Simulation summary

Compound, Method, Remark, log10[k∞(200 °C)/s⁻¹], log10[k∞(300 °C)/s⁻¹], log10[k∞(400 °C)/s⁻¹]
gas-phase reaction SiH3(OCH2CF3) → SiH2 + CF3CH2OH, transition-state theory on r2SCAN-D4//PBE0-D3(BJ), not checked against measurements; the saddle lies below the separated products, -20.6, -14.6, -10.4
gas-phase reaction Zr(NHMe)(OMe)3 → ZrH(OMe)3 + HN=CH2, transition-state theory on PBE0-D3(BJ), not checked against measurements; the saddle lies below the separated products, -7.8, -4.2, -1.7
gas-phase reaction ZrCp(NMe2)3 → ZrCpH(NMe2)2 + MeN=CH2, transition-state theory on r2SCAN-D4//PBE0-D3(BJ), not checked against measurements, -8.2, -4.5, -1.9
gas-phase reaction PH2(NEtMe) → PH2(NHMe) + C2H4, transition-state theory on ωB97M-V//PBE0-D3(BJ), not checked against measurements, -18.9, -13.3, -9.3
gas-phase reaction SiH2Br2 → SiBr2 + H2, transition-state theory on PBE0-D3(BJ), not checked against measurements, -17.2, -11.8, -8.0
the gas-phase reaction In(NEtMe) → InH + MeN=CHMe, transition-state theory on PBE0-D3(BJ), not checked against measurements; the saddle lies below the separated products, 0.2, 2.6, 4.3
gas-phase reaction SiH(NMe2)3 → SiH2(NMe2)2 + MeN=CH2, transition-state theory on r2SCAN-D4//PBE0-D3(BJ), not checked against measurements, -19.8, -14.0, -10.0
gas-phase reaction SnH3(OEt) → SnH3(OH) + C2H4, transition-state theory on ωB97M-V//PBE0-D3(BJ), not checked against measurements, -14.6, -9.6, -6.0